Task: estimate the r2SCAN+U result for Mg7NiSi4O16 [No. 2].
Answer: phonon contribution to the Helmholtz free energy (T = 50 K) 86 meV per atom, phonon contribution to the Helmholtz free energy (T = 100 K) 86 meV per atom, phonon contribution to the Helmholtz free energy (T = 200 K) 81 meV per atom, phonon contribution to the Helmholtz free energy (T = 298 K) 70 meV per atom, phonon contribution to the Helmholtz free energy (T = 600 K) 4 meV per atom and phonon contribution to the Helmholtz free energy (T = 1000 K) -136 meV per atom

Task: estimate the r2SCAN result for Sr2ZrSnO6 [No. 14].
Answer: phonon contribution to the Helmholtz free energy (T = 50 K) 57 meV per atom, phonon contribution to the Helmholtz free energy (T = 100 K) 56 meV per atom, phonon contribution to the Helmholtz free energy (T = 200 K) 45 meV per atom, phonon contribution to the Helmholtz free energy (T = 298 K) 25 meV per atom, phonon contribution to the Helmholtz free energy (T = 600 K) -72 meV per atom and phonon contribution to the Helmholtz free energy (T = 1000 K) -256 meV per atom

Q: What does r2SCAN+rVV10 give for AmOI [No. 129]?
A: The phonon contribution to the Helmholtz free energy (T = 50 K) is 32 meV per atom, the phonon contribution to the Helmholtz free energy (T = 100 K) is 26 meV per atom, the phonon contribution to the Helmholtz free energy (T = 200 K) is 2 meV per atom, the phonon contribution to the Helmholtz free energy (T = 298 K) is -32 meV per atom, the phonon contribution to the Helmholtz free energy (T = 600 K) is -178 meV per atom and the phonon contribution to the Helmholtz free energy (T = 1000 K) is -431 meV per atom.

Task: estimate the r2SCAN result for Zr2Ag [No. 139].
Answer: phonon contribution to the Helmholtz free energy (T = 50 K) 23 meV per atom, phonon contribution to the Helmholtz free energy (T = 100 K) 18 meV per atom, phonon contribution to the Helmholtz free energy (T = 200 K) -6 meV per atom, phonon contribution to the Helmholtz free energy (T = 298 K) -42 meV per atom, phonon contribution to the Helmholtz free energy (T = 600 K) -195 meV per atom and phonon contribution to the Helmholtz free energy (T = 1000 K) -457 meV per atom

Task: estimate the r2SCAN+rVV10 result for BaSrS2 [No. 129].
Answer: phonon contribution to the Helmholtz free energy (T = 50 K) 26 meV per atom, phonon contribution to the Helmholtz free energy (T = 100 K) 22 meV per atom, phonon contribution to the Helmholtz free energy (T = 200 K) 0.0 meV per atom, phonon contribution to the Helmholtz free energy (T = 298 K) -33 meV per atom, phonon contribution to the Helmholtz free energy (T = 600 K) -177 meV per atom and phonon contribution to the Helmholtz free energy (T = 1000 K) -429 meV per atom

Q: What does r2SCAN give for Cs2Li2GeO4 [No. 2]?
A: The phonon contribution to the Helmholtz free energy (T = 50 K) is 58 meV per atom, the phonon contribution to the Helmholtz free energy (T = 100 K) is 54 meV per atom, the phonon contribution to the Helmholtz free energy (T = 200 K) is 40 meV per atom, the phonon contribution to the Helmholtz free energy (T = 298 K) is 17 meV per atom, the phonon contribution to the Helmholtz free energy (T = 600 K) is -90 meV per atom and the phonon contribution to the Helmholtz free energy (T = 1000 K) is -288 meV per atom.

Q: What does r2SCAN give for GdMoN3 [No. 15]?
A: The phonon contribution to the Helmholtz free energy (T = 50 K) is 70 meV per atom, the phonon contribution to the Helmholtz free energy (T = 100 K) is 68 meV per atom, the phonon contribution to the Helmholtz free energy (T = 200 K) is 57 meV per atom, the phonon contribution to the Helmholtz free energy (T = 298 K) is 39 meV per atom, the phonon contribution to the Helmholtz free energy (T = 600 K) is -52 meV per atom and the phonon contribution to the Helmholtz free energy (T = 1000 K) is -226 meV per atom.

Q: What does r2SCAN give for LaBiO3 [No. 161]?
A: The phonon contribution to the Helmholtz free energy (T = 50 K) is 45 meV per atom, the phonon contribution to the Helmholtz free energy (T = 100 K) is 41 meV per atom, the phonon contribution to the Helmholtz free energy (T = 200 K) is 25 meV per atom, the phonon contribution to the Helmholtz free energy (T = 298 K) is 0.0 meV per atom, the phonon contribution to the Helmholtz free energy (T = 600 K) is -117 meV per atom and the phonon contribution to the Helmholtz free energy (T = 1000 K) is -331 meV per atom.

Task: estimate the r2SCAN+rVV10 result for ZnGa2Te3S [No. 1].
Answer: phonon contribution to the Helmholtz free energy (T = 50 K) 27 meV per atom, phonon contribution to the Helmholtz free energy (T = 100 K) 22 meV per atom, phonon contribution to the Helmholtz free energy (T = 200 K) -2 meV per atom, phonon contribution to the Helmholtz free energy (T = 298 K) -36 meV per atom, phonon contribution to the Helmholtz free energy (T = 600 K) -184 meV per atom and phonon contribution to the Helmholtz free energy (T = 1000 K) -440 meV per atom

Task: estimate the r2SCAN+rVV10 result for Cs2IrBr4Cl2 [No. 139].
Answer: phonon contribution to the Helmholtz free energy (T = 50 K) 20 meV per atom, phonon contribution to the Helmholtz free energy (T = 100 K) 12 meV per atom, phonon contribution to the Helmholtz free energy (T = 200 K) -18 meV per atom, phonon contribution to the Helmholtz free energy (T = 298 K) -59 meV per atom, phonon contribution to the Helmholtz free energy (T = 600 K) -229 meV per atom and phonon contribution to the Helmholtz free energy (T = 1000 K) -515 meV per atom

Task: estimate the r2SCAN result for GdB3O6 [No. 15].
Answer: phonon contribution to the Helmholtz free energy (T = 50 K) 112 meV per atom, phonon contribution to the Helmholtz free energy (T = 100 K) 111 meV per atom, phonon contribution to the Helmholtz free energy (T = 200 K) 105 meV per atom, phonon contribution to the Helmholtz free energy (T = 298 K) 94 meV per atom, phonon contribution to the Helmholtz free energy (T = 600 K) 31 meV per atom and phonon contribution to the Helmholtz free energy (T = 1000 K) -100 meV per atom

Task: estimate the r2SCAN+rVV10 result for C8H16Au2N8Zn [C2/m].
Answer: phonon contribution to the Helmholtz free energy (T = 50 K) 206 meV per atom, phonon contribution to the Helmholtz free energy (T = 100 K) 204 meV per atom, phonon contribution to the Helmholtz free energy (T = 200 K) 195 meV per atom, phonon contribution to the Helmholtz free energy (T = 298 K) 183 meV per atom, phonon contribution to the Helmholtz free energy (T = 600 K) 122 meV per atom and phonon contribution to the Helmholtz free energy (T = 1000 K) 3 meV per atom

Q: What does r2SCAN give for AlF3 [No. 63]?
A: The phonon contribution to the Helmholtz free energy (T = 50 K) is 72 meV per atom, the phonon contribution to the Helmholtz free energy (T = 100 K) is 71 meV per atom, the phonon contribution to the Helmholtz free energy (T = 200 K) is 65 meV per atom, the phonon contribution to the Helmholtz free energy (T = 298 K) is 51 meV per atom, the phonon contribution to the Helmholtz free energy (T = 600 K) is -26 meV per atom and the phonon contribution to the Helmholtz free energy (T = 1000 K) is -182 meV per atom.

Task: estimate the r2SCAN+U result for Co3(C2O4)(SeO3)2 [No. 12].
Answer: phonon contribution to the Helmholtz free energy (T = 50 K) 85 meV per atom, phonon contribution to the Helmholtz free energy (T = 100 K) 83 meV per atom, phonon contribution to the Helmholtz free energy (T = 200 K) 74 meV per atom, phonon contribution to the Helmholtz free energy (T = 298 K) 58 meV per atom, phonon contribution to the Helmholtz free energy (T = 600 K) -25 meV per atom and phonon contribution to the Helmholtz free energy (T = 1000 K) -187 meV per atom

Task: estimate the r2SCAN+rVV10 result for Sn(SCN)F [No. 62].
Answer: phonon contribution to the Helmholtz free energy (T = 50 K) 68 meV per atom, phonon contribution to the Helmholtz free energy (T = 100 K) 63 meV per atom, phonon contribution to the Helmholtz free energy (T = 200 K) 45 meV per atom, phonon contribution to the Helmholtz free energy (T = 298 K) 18 meV per atom, phonon contribution to the Helmholtz free energy (T = 600 K) -101 meV per atom and phonon contribution to the Helmholtz free energy (T = 1000 K) -314 meV per atom

Q: What does r2SCAN give for K2IrF6 [No. 164]?
A: The phonon contribution to the Helmholtz free energy (T = 50 K) is 42 meV per atom, the phonon contribution to the Helmholtz free energy (T = 100 K) is 38 meV per atom, the phonon contribution to the Helmholtz free energy (T = 200 K) is 21 meV per atom, the phonon contribution to the Helmholtz free energy (T = 298 K) is -6 meV per atom, the phonon contribution to the Helmholtz free energy (T = 600 K) is -130 meV per atom and the phonon contribution to the Helmholtz free energy (T = 1000 K) is -352 meV per atom.

Task: estimate the r2SCAN+rVV10 result for BiSbO3 [No. 58].
Answer: phonon contribution to the Helmholtz free energy (T = 50 K) 53 meV per atom, phonon contribution to the Helmholtz free energy (T = 100 K) 49 meV per atom, phonon contribution to the Helmholtz free energy (T = 200 K) 33 meV per atom, phonon contribution to the Helmholtz free energy (T = 298 K) 8 meV per atom, phonon contribution to the Helmholtz free energy (T = 600 K) -105 meV per atom and phonon contribution to the Helmholtz free energy (T = 1000 K) -312 meV per atom

Q: What does r2SCAN give for Sr2RhRuO6 [R-3]?
A: The phonon contribution to the Helmholtz free energy (T = 50 K) is 57 meV per atom, the phonon contribution to the Helmholtz free energy (T = 100 K) is 56 meV per atom, the phonon contribution to the Helmholtz free energy (T = 200 K) is 45 meV per atom, the phonon contribution to the Helmholtz free energy (T = 298 K) is 26 meV per atom, the phonon contribution to the Helmholtz free energy (T = 600 K) is -71 meV per atom and the phonon contribution to the Helmholtz free energy (T = 1000 K) is -255 meV per atom.

Q: What does r2SCAN+U give for ZnCo3F8 [No. 21]?
A: The phonon contribution to the Helmholtz free energy (T = 50 K) is 49 meV per atom, the phonon contribution to the Helmholtz free energy (T = 100 K) is 47 meV per atom, the phonon contribution to the Helmholtz free energy (T = 200 K) is 35 meV per atom, the phonon contribution to the Helmholtz free energy (T = 298 K) is 14 meV per atom, the phonon contribution to the Helmholtz free energy (T = 600 K) is -89 meV per atom and the phonon contribution to the Helmholtz free energy (T = 1000 K) is -284 meV per atom.

Q: What does r2SCAN give for Co2Si [Pnma]?
A: The phonon contribution to the Helmholtz free energy (T = 50 K) is 48 meV per atom, the phonon contribution to the Helmholtz free energy (T = 100 K) is 47 meV per atom, the phonon contribution to the Helmholtz free energy (T = 200 K) is 36 meV per atom, the phonon contribution to the Helmholtz free energy (T = 298 K) is 17 meV per atom, the phonon contribution to the Helmholtz free energy (T = 600 K) is -83 meV per atom and the phonon contribution to the Helmholtz free energy (T = 1000 K) is -273 meV per atom.

Q: What does r2SCAN give for SrCu2O3 [No. 65]?
A: The phonon contribution to the Helmholtz free energy (T = 50 K) is 53 meV per atom, the phonon contribution to the Helmholtz free energy (T = 100 K) is 51 meV per atom, the phonon contribution to the Helmholtz free energy (T = 200 K) is 40 meV per atom, the phonon contribution to the Helmholtz free energy (T = 298 K) is 19 meV per atom, the phonon contribution to the Helmholtz free energy (T = 600 K) is -81 meV per atom and the phonon contribution to the Helmholtz free energy (T = 1000 K) is -272 meV per atom.

Task: estimate the r2SCAN result for SrSn(PO4)2 [No. 15].
Answer: phonon contribution to the Helmholtz free energy (T = 50 K) 89 meV per atom, phonon contribution to the Helmholtz free energy (T = 100 K) 88 meV per atom, phonon contribution to the Helmholtz free energy (T = 200 K) 79 meV per atom, phonon contribution to the Helmholtz free energy (T = 298 K) 64 meV per atom, phonon contribution to the Helmholtz free energy (T = 600 K) -13 meV per atom and phonon contribution to the Helmholtz free energy (T = 1000 K) -166 meV per atom

Q: What does r2SCAN give for Ca2ZrTiGe2O10 [No. 2]?
A: The phonon contribution to the Helmholtz free energy (T = 50 K) is 69 meV per atom, the phonon contribution to the Helmholtz free energy (T = 100 K) is 68 meV per atom, the phonon contribution to the Helmholtz free energy (T = 200 K) is 59 meV per atom, the phonon contribution to the Helmholtz free energy (T = 298 K) is 43 meV per atom, the phonon contribution to the Helmholtz free energy (T = 600 K) is -41 meV per atom and the phonon contribution to the Helmholtz free energy (T = 1000 K) is -208 meV per atom.

Task: estimate the r2SCAN result for Rb2LiCoH6 [No. 164].
Answer: phonon contribution to the Helmholtz free energy (T = 50 K) 133 meV per atom, phonon contribution to the Helmholtz free energy (T = 100 K) 130 meV per atom, phonon contribution to the Helmholtz free energy (T = 200 K) 120 meV per atom, phonon contribution to the Helmholtz free energy (T = 298 K) 105 meV per atom, phonon contribution to the Helmholtz free energy (T = 600 K) 34 meV per atom and phonon contribution to the Helmholtz free energy (T = 1000 K) -105 meV per atom

Task: estimate the r2SCAN result for K2Al2Sb2O7 [No. 164].
Answer: phonon contribution to the Helmholtz free energy (T = 50 K) 66 meV per atom, phonon contribution to the Helmholtz free energy (T = 100 K) 63 meV per atom, phonon contribution to the Helmholtz free energy (T = 200 K) 50 meV per atom, phonon contribution to the Helmholtz free energy (T = 298 K) 29 meV per atom, phonon contribution to the Helmholtz free energy (T = 600 K) -70 meV per atom and phonon contribution to the Helmholtz free energy (T = 1000 K) -257 meV per atom

Task: estimate the r2SCAN+rVV10 result for BaCaMgAsP [No. 36].
Answer: phonon contribution to the Helmholtz free energy (T = 50 K) 31 meV per atom, phonon contribution to the Helmholtz free energy (T = 100 K) 27 meV per atom, phonon contribution to the Helmholtz free energy (T = 200 K) 8 meV per atom, phonon contribution to the Helmholtz free energy (T = 298 K) -22 meV per atom, phonon contribution to the Helmholtz free energy (T = 600 K) -156 meV per atom and phonon contribution to the Helmholtz free energy (T = 1000 K) -394 meV per atom

Task: estimate the r2SCAN+rVV10 result for CuGa3As2Te2 [No. 115].
Answer: phonon contribution to the Helmholtz free energy (T = 50 K) 29 meV per atom, phonon contribution to the Helmholtz free energy (T = 100 K) 24 meV per atom, phonon contribution to the Helmholtz free energy (T = 200 K) 3 meV per atom, phonon contribution to the Helmholtz free energy (T = 298 K) -29 meV per atom, phonon contribution to the Helmholtz free energy (T = 600 K) -171 meV per atom and phonon contribution to the Helmholtz free energy (T = 1000 K) -418 meV per atom

Task: estimate the r2SCAN result for Si2ON2 [Cmc21].
Answer: phonon contribution to the Helmholtz free energy (T = 50 K) 113 meV per atom, phonon contribution to the Helmholtz free energy (T = 100 K) 113 meV per atom, phonon contribution to the Helmholtz free energy (T = 200 K) 109 meV per atom, phonon contribution to the Helmholtz free energy (T = 298 K) 101 meV per atom, phonon contribution to the Helmholtz free energy (T = 600 K) 50 meV per atom and phonon contribution to the Helmholtz free energy (T = 1000 K) -67 meV per atom

Task: estimate the r2SCAN result for Pd3Te2 [Cmcm].
Answer: phonon contribution to the Helmholtz free energy (T = 50 K) 18 meV per atom, phonon contribution to the Helmholtz free energy (T = 100 K) 11 meV per atom, phonon contribution to the Helmholtz free energy (T = 200 K) -19 meV per atom, phonon contribution to the Helmholtz free energy (T = 298 K) -60 meV per atom, phonon contribution to the Helmholtz free energy (T = 600 K) -230 meV per atom and phonon contribution to the Helmholtz free energy (T = 1000 K) -516 meV per atom

Task: estimate the r2SCAN result for NaErO2 [No. 15].
Answer: phonon contribution to the Helmholtz free energy (T = 50 K) 53 meV per atom, phonon contribution to the Helmholtz free energy (T = 100 K) 51 meV per atom, phonon contribution to the Helmholtz free energy (T = 200 K) 40 meV per atom, phonon contribution to the Helmholtz free energy (T = 298 K) 20 meV per atom, phonon contribution to the Helmholtz free energy (T = 600 K) -78 meV per atom and phonon contribution to the Helmholtz free energy (T = 1000 K) -266 meV per atom

Task: estimate the r2SCAN result for CoNi3Si8 [No. 221].
Answer: phonon contribution to the Helmholtz free energy (T = 50 K) 56 meV per atom, phonon contribution to the Helmholtz free energy (T = 100 K) 55 meV per atom, phonon contribution to the Helmholtz free energy (T = 200 K) 47 meV per atom, phonon contribution to the Helmholtz free energy (T = 298 K) 31 meV per atom, phonon contribution to the Helmholtz free energy (T = 600 K) -58 meV per atom and phonon contribution to the Helmholtz free energy (T = 1000 K) -232 meV per atom

Q: What does r2SCAN+U give for spinel Co3O4?
A: The phonon contribution to the Helmholtz free energy (T = 50 K) is 82 meV per atom, the phonon contribution to the Helmholtz free energy (T = 100 K) is 81 meV per atom, the phonon contribution to the Helmholtz free energy (T = 200 K) is 76 meV per atom, the phonon contribution to the Helmholtz free energy (T = 298 K) is 65 meV per atom, the phonon contribution to the Helmholtz free energy (T = 600 K) is -1 meV per atom and the phonon contribution to the Helmholtz free energy (T = 1000 K) is -142 meV per atom.